DFT results

crystal; symmetry; method; stabilisation energy of non-collinear magnetic order with respect to the lowest-energy collinear order [meV per magnetic atom]; noncollinear stabilization energy with the crystal structure held fixed [meV per magnetic atom]; E(lowest coplanar or collinear) − E(noncoplanar) [meV per magnetic atom]; energy gain of the lowest magnetic state found (collinear or noncollinear) over the trial's own order [meV per magnetic atom]; relative spin angle θ for the closest neighbors that are not collinear [deg]; resultant moment per magnetic site with spin orientations relaxed [μ_B]
manganese silicide (Mn4Si); I4/m; LDA; 27.0; 26.2; 0.0; 83.3; 93; 0.00